DFT results

perovskite BaTiO3:Ta,N (1 Ta_Ti + 1 N_O per 8 f.u.), most stable configuration found, fully relaxed, monoclinic Cm, pseudocubic a ≤ b ≤ c | LDA (remark: the same calculation in r2SCAN+rVV10 missed its lab check; the cell is polar, so this may be a frozen ferroelectric's response) | soft-mode frequency (E ∥ a): 149 cm-1 | b-axis soft-mode frequency: 149 cm-1 | frequency of the c-polarised soft phonon: 171 cm-1 | a-axis soft-mode contribution normalized to the a-axis ionic dielectric constant: 0.32 | Δε_soft/ε_ion along b: 0.32 | ratio of the soft-mode dielectric strength to the ionic permittivity along c: 0.18
rock-salt MgO with 4 B for Mg and 2 Mg vacancies in 16 formula units, lowest arrangement found, stress-free, space group Cm, pseudocubic axes a ≤ b ≤ c | r2SCAN+rVV10 (remark: this method missed its lab check; the rock-salt cell is partly reconstructed) | soft-mode frequency (E ∥ a): 479 cm-1 | b-axis soft-mode frequency: 479 cm-1 | frequency of the c-polarised soft phonon: 282 cm-1 | a-axis soft-mode contribution normalized to the a-axis ionic dielectric constant: 0.09 | Δε_soft/ε_ion along b: 0.09 | ratio of the soft-mode dielectric strength to the ionic permittivity along c: 0.12
perovskite SrTiO3 with 6 Ca for Sr and 6 Zr for Ti in 8 formula units, one quasi-random cell, stress-free, space group P1, pseudocubic axes a ≤ b ≤ c | r2SCAN+rVV10 (remark: this method missed its lab check; the perovskite cell's tilts and polarity may come from its cation order; the cell is polar, so this may be a frozen ferroelectric's response; omits the quantum motion that keeps real SrTiO3 non-polar) | soft-mode frequency (E ∥ a): 73 cm-1 | b-axis soft-mode frequency: 195 cm-1 | frequency of the c-polarised soft phonon: 188 cm-1 | a-axis soft-mode contribution normalized to the a-axis ionic dielectric constant: 0.25 | Δε_soft/ε_ion along b: 0.13 | ratio of the soft-mode dielectric strength to the ionic permittivity along c: 0.09
Mg-doped rock-salt CaO (4 Mg replacing Ca in 16 formula units), unstressed Cm phase, single quasi-random configuration, pseudocubic frame with a ≤ b ≤ c | r2SCAN+rVV10 (remark: this method missed its lab check) | soft-mode frequency (E ∥ a): 254 cm-1 | b-axis soft-mode frequency: 254 cm-1 | frequency of the c-polarised soft phonon: 109 cm-1 | a-axis soft-mode contribution normalized to the a-axis ionic dielectric constant: 0.08 | Δε_soft/ε_ion along b: 0.08 | ratio of the soft-mode dielectric strength to the ionic permittivity along c: 0.24
perovskite CaTiO3 with 1 Bi and 1 Na both substituting for Ca per 8 formula units, most stable of the arrangements considered, mechanically free, symmetry Pm, pseudocubic a, b, c from shortest to longest | r2SCAN+rVV10 (remark: this method missed its lab check; the perovskite cell's tilts and polarity may come from its cation order; the cell is polar, so this may be a frozen ferroelectric's response) | soft-mode frequency (E ∥ a): 59 cm-1 | b-axis soft-mode frequency: 67 cm-1 | frequency of the c-polarised soft phonon: 67 cm-1 | a-axis soft-mode contribution normalized to the a-axis ionic dielectric constant: 0.30 | Δε_soft/ε_ion along b: 0.28 | ratio of the soft-mode dielectric strength to the ionic permittivity along c: 0.20
perovskite CaTiO3 with 1 substitutional W_Ti and 1 V_Ca in 8 formula units, most favorable arrangement found, cell and ions relaxed, space group P1, referred to pseudo-cubic axes a ≤ b ≤ c | PBEsol (remark: the same calculation in r2SCAN+rVV10 missed its lab check; the perovskite cell's tilts and polarity may come from its cation order; the cell is polar, so this may be a frozen ferroelectric's response) | soft-mode frequency (E ∥ a): 82 cm-1 | b-axis soft-mode frequency: 80 cm-1 | frequency of the c-polarised soft phonon: 82 cm-1 | a-axis soft-mode contribution normalized to the a-axis ionic dielectric constant: 0.11 | Δε_soft/ε_ion along b: 0.39 | ratio of the soft-mode dielectric strength to the ionic permittivity along c: 0.14
Ca5Sn4O13 in the Ruddlesden-Popper structure, Cmc21 symmetry, no applied stress, a ≤ b in the frame of the ideal RP cell | PBEsol (remark: the same calculation in r2SCAN+rVV10 missed its lab check) | soft-mode frequency (E ∥ a): 182 cm-1 | b-axis soft-mode frequency: 182 cm-1 | frequency of the c-polarised soft phonon: 103 cm-1 | a-axis soft-mode contribution normalized to the a-axis ionic dielectric constant: 0.13 | Δε_soft/ε_ion along b: 0.13 | ratio of the soft-mode dielectric strength to the ionic permittivity along c: 0.22
perovskite CaTiO3 with 1 Bi and 1 Li both substituting for Ca per 8 formula units, most stable of the arrangements considered, mechanically free, symmetry Pm, pseudocubic a, b, c from shortest to longest | r2SCAN+rVV10 (remark: this method missed its lab check; the perovskite cell's tilts and polarity may come from its cation order; the cell is polar, so this may be a frozen ferroelectric's response) | soft-mode frequency (E ∥ a): 56 cm-1 | b-axis soft-mode frequency: 68 cm-1 | frequency of the c-polarised soft phonon: 68 cm-1 | a-axis soft-mode contribution normalized to the a-axis ionic dielectric constant: 0.35 | Δε_soft/ε_ion along b: 0.16 | ratio of the soft-mode dielectric strength to the ionic permittivity along c: 0.13
perovskite BaTiO3:Sr,Hf (2 Sr_Ba + 2 Hf_Ti per 8 f.u.), unstressed Cm phase, single quasi-random configuration, pseudocubic frame with a ≤ b ≤ c | LDA (remark: the same calculation in r2SCAN+rVV10 missed its lab check; the cell is polar, so this may be a frozen ferroelectric's response) | soft-mode frequency (E ∥ a): 180 cm-1 | b-axis soft-mode frequency: 180 cm-1 | frequency of the c-polarised soft phonon: 154 cm-1 | a-axis soft-mode contribution normalized to the a-axis ionic dielectric constant: 0.21 | Δε_soft/ε_ion along b: 0.21 | ratio of the soft-mode dielectric strength to the ionic permittivity along c: 0.34
a (001) superlattice of perovskite SrTiO3 and SrHfO3, 3 and 1 cation planes in turn, stress-free, space group Pc, pseudocubic axes a ≤ b | r2SCAN+rVV10 (remark: this method missed its lab check; functionals disagree on how polar it is; the cell is polar, so this may be a frozen ferroelectric's response; its symmetry isn't settled; omits the quantum motion that keeps real SrTiO3 non-polar) | soft-mode frequency (E ∥ a): 23 cm-1 | b-axis soft-mode frequency: 23 cm-1 | frequency of the c-polarised soft phonon: 156 cm-1 | a-axis soft-mode contribution normalized to the a-axis ionic dielectric constant: 0.29 | Δε_soft/ε_ion along b: 0.29 | ratio of the soft-mode dielectric strength to the ionic permittivity along c: 0.40